Simulation summary

Within r²SCAN, Cl substituting for S in CaCu₂GeS₄ (I4̄2m) (substituted fraction x = 1/16) is found to have a ΔE_sub of 0.50 eV. Within HSE, Bi substituting for In (next to 2 In and 10 Sr) in Sr₇In₃O₂ (P2/m) (substituted fraction x = 1/6) (remark: doubtful: it includes the strain energy of another functional's geometry) is found to have a ΔE_sub of -0.79 eV. Within DFT-LDA, I substituting for Te (site 3 of 4) in NbMo₂Se₂Te₄ (P3m1) (substituted fraction x = 1/16) (remark: doubtful: it includes the strain energy of another functional's geometry) is found to have a ΔE_sub of 0.00 eV. Al substituting for Zn (next to 4 Hf, 4 Y and 3 Zn) in Y₂Hf₃Zn₂ (R3m) (substituted fraction x = 1/8) was studied in r²SCAN, where its ΔE_sub equals -0.07 eV. Te substituting for Se in BeZn₃Se₄ (P4̄3m) (substituted fraction x = 1/16) was studied in r²SCAN+D4, where its ΔE_sub equals 0.85 eV. Hf substituting for Ni in B2 NiAl (Pm3̄m) (substituted fraction x = 1/16) was studied in HSE, where its ΔE_sub equals 3.23 eV. Within DFT-LDA, P substituting for Se in Cd₃SeTe₂ (Cc) (substituted fraction x = 1/6) (remark: doubtful: it includes the strain energy of another functional's geometry) is found to have a ΔE_sub of 1.81 eV. Within AM05, Te substituting for P in a sheet of RhPCl₂ (substituted fraction x = 1/9) (remark: doubtful: it includes the strain energy of another functional's geometry) is found to have a ΔE_sub of 1.83 eV. Cd substituting for Pd (site 2 of 5) in ScNbPd₁₄ (P4/mmm) (substituted fraction x = 1/28) was studied in r²SCAN+SOC (remark: doubtful: it includes the strain energy of another functional's geometry), where its ΔE_sub equals -1.16 eV. Zn substituting for Hg in ordered Cd₀.₇₅Hg₀.₂₅S (P4̄3m) (substituted fraction x = 1/4) was studied in TPSS (remark: doubtful: it includes the strain energy of another functional's geometry), where its ΔE_sub equals -1.26 eV. Pd substituting for Ni (site 2 of 2) in Ni₆InSn (P6̄m2) (substituted fraction x = 1/18) was studied in GGA-PBEsol, where its ΔE_sub equals -0.20 eV. Within HSE, Na substituting for Ag (5-fold site) in Ag6SiSO8 (I41/amd) (1 in 12) is found to have a ΔE_sub of -2.68 eV. Within HSE, Te substituting for Br in Ba₂F₂BrI (P4mm) (substituted fraction x = 1/4) is found to have a ΔE_sub of 2.98 eV. S substituting for Se in AgCuIn₂Se₄ (I4̄2m) (substituted fraction x = 1/16) was studied in PBEsol+D3(BJ) (remark: doubtful: it includes the strain energy of another functional's geometry), where its ΔE_sub equals -0.37 eV. As substituting for Bi in SrAuBi (P6₃/mmc) (substituted fraction x = 1/8) was studied in GGA-PBEsol, where its ΔE_sub equals -0.45 eV. Zr substituting for Hf (site 1 of 3) in Hf₅RuZn₄ (P4/mmm) (substituted fraction x = 1/20) was studied in r²SCAN+rVV10, where its ΔE_sub equals -0.18 eV. Within GGA-PBEsol, S substituting for Te (next to 4 Ag and 2 Bi) in Ag₃BiTe₄ (C2/m) (substituted fraction x = 1/12) is found to have a ΔE_sub of -0.01 eV. Within GGA-PBEsol, Ge substituting for Sb (next to 4 Ga) in ordered Ga₀.₅Al₀.₅As₀.₅Sb₀.₅ (P3m1) (substituted fraction x = 1/9) is found to have a ΔE_sub of 0.38 eV. S substituting for O (site 2 of 2) in Ca₂MgO₃ (Immm) (substituted fraction x = 1/15) was studied in MACE-MPA-0 (machine-learned potential), where its ΔE_sub equals 3.45 eV. Within PET-OMat-S (machine-learned potential), Gd substituting for La in fergusonite LaNbO₄ (C2/c) (substituted fraction x = 1/4) (remark: doubtful) is found to have a ΔE_sub of 0.29 eV. Y substituting for Hf (next to 3 S and 3 Se) in ordered HfSSe₀.₂₅Te₀.₇₅ (P3m1) (substituted fraction x = 1/12) was studied in r²SCAN+D3(BJ), where its ΔE_sub equals -0.63 eV. Ga substituting for Si in NaAlSi (P4/nmm) (1 in 8) was studied in BLYP (remark: doubtful: it includes the strain energy of another functional's geometry), where its ΔE_sub equals 0.02 eV. Na substituting for Si in ZrSiO4 (I41/amd) (1 in 6) was studied in GGA-PBEsol, where its ΔE_sub equals 11.61 eV. Bi substituting for Te (site 3 of 3) in TiPt₂Se₃Te₃ (P3m1) (substituted fraction x = 1/12) was studied in r²SCAN+rVV10 (remark: doubtful: it includes the strain energy of another functional's geometry), where its ΔE_sub equals 0.27 eV. Within PET-OMat-S (machine-learned potential), Pd substituting for Ir in VIrAl₂ (Fm3̄m) (substituted fraction x = 1/8) is found to have a ΔE_sub of 0.44 eV. Within TM, Te substituting for I (3-fold site) in Zr6CI12 (R-3) (1 in 24) (remark: doubtful: it includes the strain energy of another functional's geometry) is found to have a ΔE_sub of 0.50 eV. Within PET-OMat-S (machine-learned potential), Co substituting for Rh in YRuRh₂C (Cmmm) (substituted fraction x = 1/12) is found to have a ΔE_sub of 0.60 eV. Sb substituting for Se in AgSe₂NbO₇ (Cmcm) (substituted fraction x = 1/8) was studied in rVV10, where its ΔE_sub equals -1.04 eV. Cu substituting for Co in Ta₄RhCo (P4/mcc) (substituted fraction x = 1/4) was studied in HSE, where its ΔE_sub equals 0.73 eV. Ga substituting for Al (site 2 of 3) in ordered In₀.₅Al₁.₅BAs₃ (P1) (substituted fraction x = 1/6) was studied in r²SCAN+SOC (remark: doubtful: it includes the strain energy of another functional's geometry), where its ΔE_sub equals 0.35 eV. Ge substituting for Ga in Hf₃Ta₂Ga₃ (P6₃/mcm) (substituted fraction x = 1/12) was studied in DFT-LDA (remark: doubtful: it includes the strain energy of another functional's geometry), where its ΔE_sub equals -0.78 eV. Within r²SCAN, Ga substituting for Sn (5-fold site) in Ba₂Pd₄AuSn₃ (C222) (substituted fraction x = 1/9) is found to have a ΔE_sub of 0.02 eV.